According to HSE06, C_O close to the interface of the a-SiO2/a-InGaZnO4 heterostructure, model no. 2 (1.9 Å into the amorphous InGaZnO4 from interface 1) (remark: one site in one model; shallow levels aren't counted; includes a wider rearrangement of the stack) has a stable charge state across the a-InGaZnO4 band gap of 6 e.